[LC-ωPBE-D3(BJ)/SMD//B3LYP-D4] HF-mediated Si–O bond scission in the SiO2 model cluster Si(OSiH3)(OH)2-OSiH3 in water, 2 extra explicit H2O, [etchant] = 1 M, associative pathway (remark: this method missed its lab check; in ωB97M-V/SMD it lies below a neighboring minimum, so is no barrier from that side): ΔG(separated reactants → TS2) at 25 °C (H transfer) = 50.3 kJ mol⁻¹
[LC-ωPBE-D3(BJ)/SMD//B3LYP-D4] aqueous cleavage of the Si-O bond of Si(OH)3-OAl(OH)3⁻ (a cluster model of a silicate of Al) by HF with H3O⁺, 3 additional explicit water molecules, 1 M preassociated etchant, associative pathway (remark: this method missed its lab check; in ωB97M-V/SMD it lies below a neighboring minimum, so is no barrier from that side; includes the metal's uptake of water; the metal may hold too few waters; forms with a further bridge, which can be much lower, were left out): G(TS2, 2 H transfers) − G(separated reactants) at 25 °C = -3.6 kJ mol⁻¹, ΔG(TS4) vs. separated reactants (H transfer, 25 °C) = -3.2 kJ mol⁻¹
[r²SCAN-D4/SMD//B3LYP-D4] the aqueous cleavage of the Si-N bond of Si(OSiH3)2(OH)-NHSiH3 (a cluster model of silicon oxynitride) by water, 3 further explicit waters, in pure water, associative path (remark: this method missed its lab check; in ωB97M-V/SMD it lies below a neighboring minimum, so is no barrier from that side): ΔG(separated reactants → TS2) at 25 °C (H transfer) = 65.3 kJ mol⁻¹, Gibbs free energy of TS3 (H transfer) relative to the separated reactants at 25 °C = 61.9 kJ mol⁻¹, G_rel of the 4th TS (Si–N bond-breaking step, 25 °C, separated reactants as reference) = 19.4 kJ mol⁻¹
[r²SCAN-D4/SMD//B3LYP-D4] aqueous cleavage of the Si-O bond of Si(OH)3-OSO2OH (a cluster model of SiO2 in sulfuric acid) by H3PO4, 3 extra explicit H2O, [etchant] = 1 M, associative pathway (remark: this method missed its lab check; in ωB97M-V/SMD it lies below a neighboring minimum, so is no barrier from that side): free-energy change from the separated reactants to the second transition state (Si–O bond scission accompanied by hydrogen transfer) at 25 °C = -10.6 kJ mol⁻¹
[ωB97M-V/C-PCM//B3LYP-D4] aqueous-phase reaction of SiH2(OH)–OSiH3 (HSQ cluster model) with HF plus H3O⁺ that breaks the Si–O bond, 3 additional explicit water molecules, 1 M preassociated etchant, associative pathway (remark: this method missed its lab check; in ωB97M-V/SMD it lies below a neighboring minimum, so is no barrier from that side): ΔG(separated reactants → TS2) at 25 °C (H transfer) = 46.2 kJ mol⁻¹, Gibbs free energy of TS3 (H transfer) relative to the separated reactants at 25 °C = 56.7 kJ mol⁻¹, G_rel of the 4th TS (Si–O bond-breaking step, 25 °C, separated reactants as reference) = 25.0 kJ mol⁻¹
[LC-ωPBE-D3(BJ)/SMD//B3LYP-D4] aqueous reaction Si(NH2)3-NHSiF3 + HF + H3O⁺ (Si–N cleavage, silicon nitride cluster model), 3 additional explicit water molecules, 1 M preassociated etchant, associative pathway (remark: this method missed its lab check; in ωB97M-V/SMD it lies below a neighboring minimum, so is no barrier from that side): G(TS2, 2 H transfers) − G(separated reactants) at 25 °C = -44.9 kJ mol⁻¹
[LC-ωPBE-D3(BJ)/SMD//B3LYP-D4] aqueous-phase Si–N bond cleavage by H2O in the silicon nitride model cluster Si(NHSiH3)F2-NHSiH3, pure water, 3 explicit water molecules added, via the associative pathway (remark: this method missed its lab check; in ωB97M-V/SMD it lies below a neighboring minimum, so is no barrier from that side): ΔG(separated reactants → TS2) at 25 °C (H transfer) = 28.7 kJ mol⁻¹, Gibbs free energy of TS3 (H transfer) relative to the separated reactants at 25 °C = 28.6 kJ mol⁻¹
[ωB97M-V/C-PCM//B3LYP-D4] Hf–O bond cleavage by H3PO4 in the hafnium silicate cluster model Hf(OH)3-OSi(OH)3 in aqueous solution, 3 additional explicit H₂O, etchant at 1 mol L⁻¹, path starting with binding of the new group at the metal center (remark: this method missed its lab check; in ωB97M-V/SMD it lies below a neighboring minimum, so is no barrier from that side; includes the metal's uptake of water; the metal may hold too few waters; forms with a further bridge, which can be much lower, were left out): ΔG(separated reactants → TS2) at 25 °C (H transfer) = -87.9 kJ mol⁻¹